Crystal & Space group & Functional & Volume per atom [A^3/atom] \\
\hline
rhombohedral Ca2CuB & R3m & r²SCAN & 23.1 \\